{"formula": "orthorhombic Sc₃Ni", "sg": "No. 63", "xc": "OFR2", "remark": "doubtful: it includes the strain energy of another functional's geometry", "heat of formation [eV atom⁻¹]": -0.3}
{"formula": "rhombohedral Ti₃PtS₈", "sg": "No. 166", "case": "under 4.5 GPa pressure", "xc": "TASK", "computed minimum direct band gap [eV]": 0.292}
{"formula": "NiAl2S4", "sg": "C2/m", "xc": "DFT (PBEsol)", "volume [Å³ per atom]": 16}
{"formula": "orthorhombic CoPdNi", "sg": "No. 44", "xc": "DFT (PBEsol)", "maximum first-shell Co–neighbour separation r_max [Å]": 2.726}
{"formula": "orthorhombic Rb₂SiSb₂", "sg": "No. 72", "xc": "HSE06 hybrid DFT", "θ_D from elastic constants [K]": 144.0}
{"formula": "tetragonal IrTi₄Al₅", "sg": "No. 123", "xc": "HSE06 hybrid DFT", "single-crystal elastic constant C33 [GPa]": 184.2, "single-crystal elastic constant C44 [GPa]": 123.2, "polycrystalline Poisson's ratio ν (Hill average)": 0.236, "polycrystalline longitudinal sound velocity [km/s]": 6.744, "aggregate shear-wave velocity V_S [km/s]": 3.964, "θ_D from elastic constants [K]": 523.2}
{"formula": "orthorhombic HfMo₂N₂", "sg": "No. 71", "xc": "r2SCAN meta-GGA", "density ρ [g/cm^3]": 11.07, "mean nearest-neighbour (NN) spacing [Å]": 2.184, "a-axis length [Å]": 3.023, "b lattice parameter [Å]": 4.330, "unit-cell edge length c [Å]": 9.134, "mean bond length between the Mo site and its 4 nearest neighbours [Å]": 2.181}
{"formula": "tetragonal Sr₂Co₂GeSi", "sg": "No. 99", "case": "same cell size and shape as Sr₂Rh₂GeSi", "xc": "r2SCAN meta-GGA", "mean nearest-neighbour (NN) spacing [Å]": 2.627, "mean bond length between the Co site and its 4 nearest neighbours [Å]": 2.332}
{"formula": "trigonal Ti₂Pt₃S₃Se₇", "sg": "No. 156", "case": "under 1 GPa pressure", "xc": "GFN1-xTB (tight binding)", "electronic density of states near the Fermi level (within about 0.4 eV) [states/eV per atom]": 0.914}
{"formula": "monoclinic HfZrMo₄O₁₆", "sg": "No. 5", "xc": "SevenNet-0 (machine-learned potential)", "volume [Å³ per atom]": 14}
{"formula": "cubic perovskite BaNbO₃", "case": "under 2 GPa pressure", "xc": "r2SCAN meta-GGA", "bulk modulus B_0 [GPa]": 194}
{"formula": "orthorhombic silver aluminum oxide", "sg": "No. 33", "case": "-0.5% isotropic strain within the (001) plane", "xc": "DFT (PBEsol)", "median optical excitation energy [eV]": 7.206, "E_strained − E_unstrained [meV/atom]": 0.399, "mean in-plane normal stress in the tension-positive convention [GPa]": -0.755}